Compound; System; Theory; Remark; Bond dissociation energy at 0 K [eV]
gas-phase dissociation RuMeF → RuF + CH3; -; B2GP-PLYP-D3(BJ)//ωB97X-D3(BJ); not checked against measurements; 2.47
the gas-phase dissociation IrCl(CO) → IrCl + CO; -; r2SCAN-D4//ωB97X-D3(BJ); not checked against measurements; 2.95
the gas-phase dissociation ZnMeF → ZnF + CH3; -; r2SCAN-D4//ωB97X-D3(BJ); not checked against measurements; 3.07
gas-phase dissociation SnCl3(SMe) → SnCl2(SMe) + Cl; -; ωB97M-V//ωB97X-D3(BJ); not checked against measurements; 3.59
the gas-phase dissociation BiS → Bi + S; -; ωB97M-V//ωB97X-D3(BJ); not checked against measurements; 3.30
the gas-phase dissociation TaF5(NMe3) → TaF5 + NMe3; -; PBE0-D3(BJ)//ωB97X-D3(BJ); not checked against measurements; 1.33
the gas-phase dissociation SnMe3(SiH3) → SnMe2(SiH3) + CH3; -; B2GP-PLYP-D3(BJ)//ωB97X-D3(BJ); not checked against measurements; 2.84
cleavage of the TaF2–F bond in gas-phase TaF3; -; B2GP-PLYP-D3(BJ)//ωB97X-D3(BJ); "not checked against measurements; a ground state's spin is unsure"; 6.61
gas-phase dissociation P(iPr)Cl2 → P(iPr)Cl + Cl; -; ωB97M-V//ωB97X-D3(BJ); not checked against measurements; 3.54
gas-phase dissociation 2-C5F8 → CF3CF2CCCF2 + F; parent molecule: octafluoro-2-pentyne; PBE0-D3(BJ)//ωB97X-D3(BJ); not checked against measurements; 4.61
gas-phase dissociation ScCl2(OMe) → ScCl(OMe) + Cl; -; r2SCAN-D4//ωB97X-D3(BJ); not checked against measurements; 5.29
gas-phase dissociation BMe2(NCO) → BMe2 + NCO; -; B2GP-PLYP-D3(BJ)//ωB97X-D3(BJ); not checked against measurements; 5.93
gas-phase dissociation HfF(NMe2) → HfF + NMe2; -; B2GP-PLYP-D3(BJ)//ωB97X-D3(BJ); not checked against measurements; 4.03
cleavage of the ZnI–F bond in gas-phase ZnFI; -; PBE0-D3(BJ)//ωB97X-D3(BJ); not checked against measurements; 4.92
the gas-phase dissociation AsH2(OH) → AsH2 + OH; -; r2SCAN-D4//ωB97X-D3(BJ); not checked against measurements; 3.12
gas-phase dissociation La(OMe) → La + OCH3; -; B2GP-PLYP-D3(BJ)//ωB97X-D3(BJ); "not checked against measurements; spin-contaminated; an atom's spin-orbit lowering may be too small"; 5.03
gas-phase dissociation Mo(NtBu)(OH)2 → Mo(NtBu)(OH) + OH; -; r2SCAN-D4//ωB97X-D3(BJ); "not checked against measurements; a ground state's spin is unsure"; 4.10
gas-phase dissociation Al(EtCp)Me → Al(EtCp) + CH3; -; ωB97M-V//ωB97X-D3(BJ); not checked against measurements; 0.96
cleavage of the ZrF2–O bond in gas-phase ZrOF2; -; PBE0-D3(BJ)//ωB97X-D3(BJ); "not checked against measurements; a ground state's spin is unsure"; 7.29
the gas-phase dissociation InCl2(NEtMe) → InCl(NEtMe) + Cl; -; ωB97M-V//ωB97X-D3(BJ); not checked against measurements; 3.74
the gas-phase dissociation Ti(SiH3)(OMe)3 → Ti(OMe)3 + SiH3; -; B2GP-PLYP-D3(BJ)//ωB97X-D3(BJ); not checked against measurements; 2.18
cleavage of the SiOBr–Br bond in gas-phase SiOBr2; -; ωB97M-V//ωB97X-D3(BJ); not checked against measurements; 3.48
the gas-phase dissociation Mo(MeCp)(CO)(NO) → Mo(MeCp)(NO) + CO; -; r2SCAN-D4//ωB97X-D3(BJ); "not checked against measurements; the double hybrid and the other functionals disagree; a ground state's spin is unsure"; 2.36
the gas-phase dissociation SiCl3(Me-amd) → SiCl3 + Me-amd; Me-amd: N,N'-dimethylacetamidinato; B2GP-PLYP-D3(BJ)//ωB97X-D3(BJ); not checked against measurements; 4.45
cleavage of the Ni(CO)–C2H4 bond in gas-phase Ni(C2H4)(CO); -; CCSD(T)//ωB97X-D3(BJ); "not checked against measurements; some of this molecule's thresholds have a large triples correction"; 1.69
cleavage of the WOS–S bond in gas-phase WOS2; -; PBE0-D3(BJ)//ωB97X-D3(BJ); "not checked against measurements; a ground state's spin is unsure"; 4.70
the gas-phase dissociation GaH(NH2)2 → GaH(NH2) + NH2; -; PBE0-D3(BJ)//ωB97X-D3(BJ); not checked against measurements; 3.75
gas-phase dissociation Rh(PMe3) → Rh + PMe3; -; PBE0-D3(BJ)//ωB97X-D3(BJ); "not checked against measurements; a ground state's spin is unsure; an atom's spin-orbit lowering may be too small"; 2.16
gas-phase dissociation Br2 → Br + Br; parent molecule: bromine; CCSD(T)//ωB97X-D3(BJ); not checked against measurements; 1.84
the gas-phase dissociation ZrCl2(OiPr) → ZrCl2 + OiPr; -; B2GP-PLYP-D3(BJ)//ωB97X-D3(BJ); not checked against measurements; 5.48
cleavage of the MoF(NH2)–F bond in gas-phase MoF2(NH2); -; ωB97M-V//ωB97X-D3(BJ); not checked against measurements; 5.53
gas-phase dissociation SiH(NsBu2) → SiH + NsBu2; -; PBE0-D3(BJ)//ωB97X-D3(BJ); not checked against measurements; 3.86